Crystal & Symmetry & Case & Functional & Bulk modulus [GPa] \\
\hline
trigonal Cu$_3$Pt$_2$Co & P3m1 & - & MACE-MPA-0 (machine-learned potential) & 183 \\
HfSnGeSiO8 & P2 & 2 + 2 superlattice & MACE-MPA-0 (machine-learned potential) & 203 \\